Calculated properties

[PBEsol with a finer k-mesh on r²SCAN+rVV10 geometries] MFM capacitor at V = 0 (film: Pca21 Hf0.5Zr0.5O2 (001), both electrodes: TiN (111) with N termination), 8 cation planes thick, ordered alloy, rock-salt TiN strained to fit the film, abrupt single-domain model, polarization counted from cubic fluorite, with 1 O removed for each outermost cation at its top interface, at the bottom electrode (remark: the same calculation in r2SCAN+rVV10 missed its lab check; an electrode reconstructed; includes any change in the interface's bonding): Φn(P away from electrode) − Φn(P toward electrode) = -2.75 eV